crystal  symmetry  system  theory  result  experiment
wurtzite cadmium(II) telluride  P63mc, #186  biaxially strained by +0.5% in the (0001) plane  Stillinger-Weber (force field)  E(ε) − E(0) 0.427 meV atom⁻¹; mean biaxial stress (tension positive) 0.401 GPa  -
PrYAl4  F-43m  +2% biaxial strain in the (001) plane  DFT-PBE  mean atomic volume 21.6 Å3/atom  -
GeSi3O8  C2, #5  -2.4% [100] uniaxial strain  rigid-ion Morse (force field)  E(ε) − E(0) 1.125 meV atom⁻¹; uniaxial tensile stress (negative in compression) -1.034 GPa  -
Hf2Se3S  -  2D sheet, uniaxial strain of -0.8% parallel to the shortest primitive vector  DFT-PBE  ionization potential 5.60 eV  -
WSnS2Te2  Imm2, #44  biaxially strained by +0.5% in the (100) plane  DFT-PBEsol  mean atomic volume 27.8 Å3/atom  -
carborundum  P3m1, #156  -  DFT-PBE  calculated Eg^dir 2.858 eV  SiC (3C, F-43m): smallest direct gap = 6.0 eV (298 K)
rock-salt InN  Fm-3m  +2.4% biaxial strain in the (001) plane  DFT-PBEsol  lowest zone-centre optic mode frequency (negative when imaginary) 177.1 cm-1  -
molybdenum mononitride  P63/mmc, #194  +3.6% shear, axes [1-100] and [0001]  vdW-DF2  average DOS within approximately ±0.2 eV of the Fermi level 0.466 states/eV per atom; E(ε) − E(0) 7.161 meV atom⁻¹; shearing stress 5.590 GPa  -